Computed values

[r²SCAN+D3(BJ)] tetragonal NaHO (P4/nmm): strong-absorption onset (α = 10 μm⁻¹) = 5.642 eV, reflectivity R(λ = 589 nm) = 4.179 %, refractive index n (λ = 589 nm) = 1.514, optical constant k at λ = 589 nm = 0.000, refractive index n (λ = 193 nm) = 1.636, optical constant k at λ = 193 nm = 0.213; vs measured: NaHO (orthorhombic, Cmcm): refractive index 1.457 (at 589 nm, least principal value)
[PBEsol] trigonal HgZn7S7Se (P3m1): strong-absorption onset (α = 10 μm⁻¹) = 2.934 eV, reflectivity R(λ = 589 nm) = 24.29 %, refractive index n (λ = 589 nm) = 2.918, optical constant k at λ = 589 nm = 0.252, refractive index n (λ = 193 nm) = 2.209, optical constant k at λ = 193 nm = 2.186